Al-terminated Al3Ta(110) with subsurface interstitial B, 1.4 B nm⁻², minimum-energy site for 2.15 Å ≤ depth ≤ 5 Å / BEEF-vdW on rescaled rev-vdW-DF2 geometries (remark: the same calculation in rev-vdW-DF2 missed its lab check on pure metals) / incorporation energy of B with μ_B = E(BH3) − 3/2 E(H2) (gas-phase molecules, negative when exothermic) 0.43 eV / relative energy vs. surface B -0.33 eV
rocksalt MgO, Hf-for-Mg substitution (HfMg), net charge +2 e / HSE06 (partly with r2SCAN force constants) + T-matrix (remark: not checked against measurements; the defect's scattering is probably a little low; a weak resonance can come from the cell's size) / phonon-scattering resonance frequency f_res 3.7 THz
alpha-Al2O3, interstitial Fe (Fe_{i}), charge +1, spin 3/2, about Ci symmetry, nucleus: O with 4 Al at 1.88 to 2.04 Å and 1 Fe at 2.06 Å, 2.06 Å from the atom with the most spin, mean of 4 alike / DD-PBE0 on HSE06 geometries / ¹⁷O isotropic hyperfine coupling constant -12.8 MHz / ¹⁷O axial hyperfine parameter b with A∥ = a + 2b -2.32 MHz / ¹⁷O quadrupole coupling constant 1.62 MHz / Voronoi spin population of the atom 0.039 electrons
rutile TiO2 with 1 N_O and 1 H_i per 16-f.u. cell, lowest-energy configuration in the search, zero-stress geometry, symmetry Cm, a ≤ b along the parent rutile axes / LDA (remark: the same calculation in PBEsol on the r2SCAN+rVV10 structure missed its lab check; the rutile cell can't hold a distortion that may lower it) / aa component of the electronic dielectric tensor 7.43 / ε_∞ along b 7.50 / optical-frequency dielectric constant for E ∥ c 8.83
hydroxylated rutile SnO2(110) (4.7 terminal OH nm⁻², 4.7 bridging OH nm⁻²), reaction O-H* + O-InMe2* → (O)2InMe* + CH4 (later ligand exchange; following O-H* + InMe3 → O-InMe2* + CH4; the grafted In is bonded to one O and one OH of the surface), surface supercell of 1.29 nm² / transition-state theory on r2SCAN+rVV10 (remark: this method missed its lab check on barriers; sensitive to the slab's thickness) / log10 of the rate coefficient for crossing the barrier, in s⁻¹, at 100 °C -0.1 / log10 of the rate coefficient for crossing the barrier, in s⁻¹, at 200 °C 2.8 / log10 of the rate coefficient for crossing the barrier, in s⁻¹, at 300 °C 4.6 / log10 of the rate coefficient for crossing the barrier, in s⁻¹, at 400 °C 5.9
molecular O2 interstitial defect in amorphous InZnO (In/Zn = 1/3), at a site beside a void where it rests at charge 0 as a triplet O2 molecule, with O bonded to Zn at 2.36 Å, and O bonded to Zn at 2.31 Å / DD-PBE0 (remark: a learned potential made the glass; not checked against measurements, and a related check on crystals missed; one site in one model; includes a lasting rearrangement of the glass) / (0/−2) defect level below the bottom of the conduction band 1.09 eV / (0/−1) defect level below the bottom of the conduction band 1.32 eV
the gas-phase dissociative ionization e⁻ + HfCp(NH2) → Hf(NH2) + Cp⁺ + 2 e⁻ / CCSD(T)//ωB97X-D3(BJ) (remark: not checked against measurements) / thermochemical threshold at 0 K 12.69 eV
gallium nitride (GaN) (P63mc, #186), wurtzite phase, sheared on the (0001) plane in the [1-100] direction at a fixed pressure of −2 GPa, remaining stresses relaxed, stress and strain measured from the hydrostatically loaded crystal / r2SCAN / strain perpendicular to the slip plane at a shear strain of 35.9% 1.1 %
amorphous 4:2:3 indium-gallium-zinc oxide, Zn atom (bonded to 4 O at 1.89 to 2.08 Å), defect-free quenched configuration #2 / r2SCAN (remark: such values missed their lab check; a learned potential made the glass) / ⁶⁷Zn C_Q -32.6 MHz / quadrupole asymmetry parameter η 0.57
the gas-phase addition WO2Cl2 + Si2H6 → W(SiH3O)2Cl2 / PBE0-D3(BJ)//ωB97X-D3(BJ) (remark: not checked against measurements; strong spin-orbit coupling is left out) / Δ_rH(298 K) -64.2 kJ/mol
Si(110), with one H on each top Si atom, etch step (*Si)(*SiH)2SiH + HCl(g) → (*SiH)2SiHCl + *SiH (HCl breaking the Si-Si back bond), 1.25 nm² cell / rev-vdW-DF2//r2SCAN+rVV10 (remark: r2SCAN+rVV10 missed its lab check on barriers) / forward barrier from the adsorbed state 2.03 eV / TS energy relative to isolated reactants 1.89 eV / reverse activation energy 2.28 eV / overall E_a (max. rise from any state to a later state) 2.03 eV
pair of neutral K atoms in vacuum, lowest state found, impact parameter b = 0, vs. E_cm / scalar-relativistic ωB97M-V (remark: not checked against measurements) / closest-approach distance at 1000 eV 0.4689 Å / closest-approach distance at 3000 eV 0.3038 Å
a Ge dangling bond (backed by three Ge) near the interface of GeO2 on Ge(001), 0.9 Å into the Ge from interface 1, total charge 0, reaction: Ge-H + HF → Ge-F + H2 / r2SCAN+rVV10 (remark: one path at one site in one model; not checked against measurements) / ΔE_IS relative to a lone neutral passivated DB and HF gas -0.42 eV / E_TS − [E(neutral passivated site) + E(HF, gas)] 1.28 eV / energy of the final state with respect to the neutral passivated site alone and a free HF molecule -0.12 eV / reaction energy from isolated reactants to isolated products -0.10 eV
Cl2 adsorbed on bare NiSi(010), in the setting Pnma, whose b is the shortest axis, coverage 0.89 per nm², reacted: split into 2 × Cl (on Si), 1 Cl-Cl bond opened / r2SCAN+rVV10 (remark: the thin slab distorts; the surface is metastable, as it has a lower form) / Σq_Bader over the original adsorbate atoms -1.55 e / adsorbate-induced work function change 0.29 eV
amorphous gallium-zinc oxide (1:2 Ga:Zn), Zn atom (bonded to 4 O; 2.84 Å from the defect) at interstitial H (charge -1; as H on metal; nearest metals Zn at 1.6 Å, Zn at 1.8 Å, Zn at 2.8 Å, Zn at 3.2 Å and Ga at 3.3 Å) / LAK on r2SCAN geometries (remark: such values missed their lab check; a learned potential made the glass; usually not the lowest form at this charge; includes a lasting rearrangement of the glass) / ⁶⁷Zn C_Q 16.6 MHz
free-standing (111) slab of polar orthorhombic (Pca21) ZrO2 with 5 cation layers, c as polar axis, positive polar surface functionalized with OH⁻ and negative one with H⁺, areal density 2 per 46 Å² each / r2SCAN on r2SCAN+rVV10 geometries (remark: not checked against measurements; includes the effect of the field from its faces' net charge) / slab energy in excess of the bulk crystal and free H2O at 0 K, divided by the total area of both surfaces 0.717 J m-2 / E_rel w.r.t. monoclinic P21/c bulk and H2O(g) at 0 K 254.9 meV per cation / E_ads per charge pair put on the faces of the bare film by taking up H2O (negative if favourable) -1.802 eV
Mo3Al (Pm-3n), interstitial O, under 1 bar of O2, if no compound forms / RPBE on rescaled r2SCAN geometries (remark: not checked against measurements) / common logarithm of the equilibrium O-to-host atom ratio in solid solution at 100 °C -10.0 / common logarithm of the equilibrium O-to-host atom ratio in solid solution at 400 °C -7.4 / common logarithm of the equilibrium O-to-host atom ratio in solid solution at 800 °C -6.1
H at an interstitial site in amorphous In-Ga-Zn oxide (In:Ga:Zn = 1:2:1 at. ratio) / DD-PBE0 (remark: a learned potential made the glass; not checked against measurements; in r2SCAN it would probably ionise first at some sites) / standard deviation over sites of the lowest single-hop migration barrier for H moving between metal atoms, charge state -1 0.45 eV
pristine Ru(0001), ordered monolayer of the thiol C11H25NS (R-SH → RS* + ½ H2, R = 11-aminoundecyl) / rev-vdW-DF2 (remark: not checked against measurements; a small difference, which magnifies errors) / incremental reaction energy per added molecule (3.97 → 4.54 nm⁻², negative if exothermic) -3.0 eV / incremental reaction energy per added molecule (4.54 → 5.29 nm⁻², negative if exothermic) -2.8 eV
bare Cu(111), (cyclopentadienyl)tris(dimethylamido)hafnium adsorbed on a full inhibitor layer of butyl(dimethylamino)dimethylsilane (bound by SiMe2(nBu)(NMe2) → SiC8H20N* + ½ H2; 1.3 per nm²), less one molecule per cell,, 1.48 nm² cell, gas at 10 Pa / transition-state theory on rev-vdW-DF2//r2SCAN+rVV10 (remark: not checked against measurements; with estimated vibrations) / log10 of the equilibrium site occupancy (fraction of sites) by the intact molecule at 250 °C, neglecting reactions -5.9
[Mn(NH3)6]²⁺(aq), high-spin octahedral, S = 5/2 / ωB97M-V/SMD//B3LYP-D4 with 12 explicit outer waters / combined IAO charge of all outer-sphere H2O molecules 0.13 e
formation of CoH(NH2)(CO)3 from Co(CO)3 and NH3 by gas-phase oxidative addition / CCSD(T)//ωB97X-D3(BJ) (remark: the same calculation in ωB97M-V missed its lab check on transition metals' reaction enthalpies; a large T1 diagnostic; a species has a lower, rearranged form) / Δ_rH(298 K) 6.9 kJ/mol
the gas-phase dissociative electron attachment e⁻ + Zn(allyl)Me → ZnMe + allyl⁻ / PBE0-D3(BJ)//ωB97X-D3(BJ) (remark: not checked against measurements) / thermochemical threshold at 0 K 1.91 eV
beta-Si3N4 (P63/m), In on Si's site, charge -3, In relaxed off the site, like an interstitial beside a vacancy, no free-carrier scattering, 1e20 defects/cm³, 300 K, relaxation-time approximation / PBEsol (partly with r2SCAN force constants) + T-matrix and Boltzmann transport (remark: the same calculation in r2SCAN missed its lab check on dopants that give free carriers; the defect's scattering is probably a little low; this method makes the pure crystal's conductivity far too high) / phonon frequency at 50% thermal conductivity accumulation 3.7 THz / MFP below which phonons contribute 50% of the lattice thermal conductivity 75 nm
TlMo6Se8 (R-3), r2SCAN structure / LAK + Boltzmann transport with a constant relaxation time (remark: the same calculation in r2SCAN missed its lab check on Hall coefficients for a constant mean free path; a component's sign depends on the scattering that is assumed) / initial slope dρ_H/dB of the ordinary Hall resistivity for B ∥ a at 295 K (negative if electron-like) 7.98 ×10⁻¹⁰ m³/C / low-field ordinary Hall coefficient R_H at 295 K for B ∥ c 12.6 ×10⁻¹⁰ m³/C / directionally averaged low-field Hall coefficient R_0 at T = 295 K 9.51 ×10⁻¹⁰ m³/C
ceria (CeO2) (Fm-3m), interstitial Cl / HSE06 (remark: a lower state may be missing; r2SCAN misplaces the host's 4f levels; an unsure finite-size correction; the host's gap may be too narrow; this method missed its lab check) / (+5/+3) defect level above the top of the valence band 0.76 eV / (+5/+3) defect level below the bottom of the conduction band 2.87 eV
gas-phase reaction TaF3 → TaF2 + F / a collision-limit estimate on r2SCAN-D4//PBE0-D3(BJ) (remark: not checked against measurements; a ground state's spin is unsure) / log10 of an upper bound on the high-pressure rate constant in s⁻¹ at 200 °C -50.8 / log10 of an upper bound on the high-pressure rate constant in s⁻¹ at 300 °C -39.0 / log10 of an upper bound on the high-pressure rate constant in s⁻¹ at 400 °C -30.7
monoclinic HfO2, Zr-for-Hf substitution (ZrHf) / DD-RSH-CAM (remark: less sure for a partly filled d or f shell; a charge may not be stable) / (−1/−2) defect level above the top of the valence band 6.60 eV / (−1/−2) defect level below the bottom of the conduction band 0.18 eV
ZB GaAs, Si-for-Ga substitution (SiGa) / HSE06 (remark: this method missed its lab check) / highest stable charge state 1 e / lowest stable defect charge state 0.00 e
*COOH → *COH + *O over Ir(211) / optB88-vdW//rev-vdW-DF2 (remark: the same calculation in rev-vdW-DF2 missed its lab check) / activation barrier relative to the adsorbed reactant 1.55 eV
rutile TiO2 with 5 Zr for Ti in 8 formula units, one quasi-random cell, stress-free, space group Imm2, the ideal rutile cell's axes a ≤ b / LDA (remark: not checked against measurements; undoped rutile TiO2 comes out much too soft; includes local shifts around the defects) / avg. Ti polar shift ∥ a 0.100 Å / mean Ti polar displacement along the b axis 0.100 Å / average c-axis polar displacement of titanium atoms 0.000 Å
Ca-Hf co-doped wurtzite Al0.75Sc0.25N with 4.17% Ca and 4.17% Hf on the cation sites, zero pressure, one Al32Sc12Hf2Ca2N48 SQS / r2SCAN+rVV10 (remark: not checked against measurements) / a lattice parameter 3.271 Å / c-axis lattice parameter 5.023 Å